RPBE+D3 predicts that hexagonal BeCe$_2$As$_2$Te (P$\bar{6}$m2, hexagonal) (at 1.5 GPa) has a calculated band gap of 0.0 eV.
HSE06@PBE gives trigonal WMoSe$_3$Te (P3m1, trigonal) ((0001)-plane biaxial strain: -3.6%, cell clamped out of plane) a calculated band gap of 1.0 eV.